Ir2Mn (Cmcm), (0 0 1) face | DFT-r2SCAN | work function φ 5.08 eV
HfTi3N4 (Pm-3m), (100) surface | DFT-r2SCAN | adsorption energy E_ads of H at the r2SCAN level -0.32 eV | ΔE_ads(OH) at the r²SCAN level -1.849 eV | E_ads(H) − E_ads(OH) (r²SCAN) 1.53 eV